Simulation summary

IGZO in P2/m, aluminum replacing zinc next to an oxygen self-interstitial, Ga and Zn ordered in rows, charge 0, spin 1/2, about C1 symmetry, nucleus: Zn with 5 O at 2.00 to 2.22 Å, 2.38 Å from the atom with the most spin by r2SCAN on HSE06 geometries (remark: this charge is never the stable one) → quadrupole coupling eQVzz/h of ⁶⁷Zn -10.4 MHz, net spin on the atom (in its Voronoi cell) 0.015 electrons
zinc oxide, nitrogen replacing oxygen next to an oxygen monovacancy, charge +2, spin 1/2, about Cs symmetry, nucleus: Zn with 1 N at 1.88 Å and 2 O at 1.89 Å, 1.88 Å from the atom with the most spin by DD-PBE0 on HSE06 geometries → quadrupole coupling eQVzz/h of ⁶⁷Zn 67.8 MHz, net spin on the atom (in its Voronoi cell) 0.012 electrons